DFT results

With DFT (LDA), we obtain for Ca₂Zn₂S₃Se (P3m1) an average volume per atom of 24.1 A^3/atom.
With DFT-PBEsol, we obtain for GaBP₂ (P3m1) (+0.5% biaxial strain in the (0001) plane) a perpendicular strain ε⊥ along the (0001) normal of -0.127 %.
With GFN1-xTB (tight binding), we obtain for rock-salt AgCl (Fm-3m) (+1.5% uniaxial strain along [001]) a computed electronic band gap of 1.82 eV. Experiment gives unstrained AgCl (Fm-3m) a band gap of 3.2 eV (indirect).
With SevenNet-0 (machine-learned potential), we obtain for NiAgIr₂ (P4mm) an arithmetic mean of the Voigt and Reuss shear moduli of 60.98 GPa, an E_VRH of 165.1 GPa, an elastic constant C11 of 320.9 GPa, an elastic constant C12 of 72.06 GPa, an elastic constant C13 of 168.5 GPa and an elastic constant C33 of 228.7 GPa.
With PET-OMat-S (machine-learned potential), we obtain for rubidium germanium triiodide (RbGeI₃) (P2₁/m) an enthalpy of formation of -0.92 eV/atom.
With DFT-PBEsol, we obtain for LaCaAlTiO6 (F-43m) a Hill-averaged Poisson ratio of 0.248, a longitudinal wave velocity of the polycrystalline aggregate of 8.213 km/s, a polycrystalline shear wave velocity of 4.753 km/s and a Debye temperature ΘD from the average sound velocity of 706.6 K.
With DFT-PBEsol, we obtain for Sr₂TiZrO₆ (P4/mmm) a theoretical density of 5.228 g/cm³, a mean NN distance of 2.134 Å, a unit cell dimension a of 4.036 Å, a c-axis lattice parameter of 8.002 Å and a ⟨d⟩ from the Ti site to its 6 NNs of 1.981 Å.
With DFT-PBEsol, we obtain for SrTiO₂Se (Pmm2) an average volume per atom of 17.4 A^3/atom.
Calculations on hexagonal diamond Si (P63/mmc) with DFT-PBE yield a lowest zone-center optical phonon frequency (negative if imaginary) of 107.8 cm-1.
With PBE+D3(BJ), we obtain for VPtTe₄ (P2/m) an electronic DOS in a window of about ±0.2 eV centered on the Fermi energy of 0.580 states/eV per atom, a near-EF spin polarization of 45.21 % and a highest spin moment of any atom of 1.611 μB.
Calculations on an atomically thin sheet of Hf₃TiS₈ with DFT-PBEsol yield an electron affinity (EA) of 5.58 eV.
Calculations on Mg₂HfTiO₆ (Pmm2) with DFT-PBE yield an average volume per atom of 13.6 A^3/atom.